DFT results

compound & symmetry & system & theory & remark & result \\
\hline
rhombohedral Cu3Co & #166 & - & PBEsol+DMFT & - & maximum PM-phase persistent d-shell moment 1.493 μB; largest instantaneous d-shell magnetic moment 1.774 μB; quasiparticle mass renormalisation 5.277 \\
rhombohedral Ca2Pd3Bi & #166 & - & PET-OMat-S (machine-learned potential) & - & elastic stiffness constant C44 16.91 GPa; polycrystalline Poisson's ratio ν (Hill average) 0.361 \\
Co3Ga & - & (100) film, ~7 Å thick & HSE06 & - & calculated energy gap 0.0 eV \\
MoPtPd & - & (110) film, thickness: approx. 11 Å, indexing: ordered cell, substitution: Ni for outermost Pd & HSEsol & - & calculated energy gap 0.0 eV \\
CrPd3Cu3 & P63/m & (0001) surface, 8.8 Å film & PBEsol & not the ground state & average nearest-neighbor distance 2.544 Å; film thickness (nucleus to nucleus) 6.601 Å; separation of the closest pair of atoms 2.537 Å \\
rhombohedral LaCuO3 & - & Cd replacing Cu (Cd_{Cu}), doped with 25% cadmium & r²SCAN & - & electronic density of states near the Fermi level (within about 0.4 eV) 0.261 states/eV per atom \\
HfTiV2O8 & Cmmm & - & HSE06 & doubtful: it includes the strain energy of another functional's geometry & ΔHf -2.9 eV per atom \\
tetragonal Nb2Ir2GaSb & #122 & - & PBE0 & - & bulk modulus B 201 GPa \\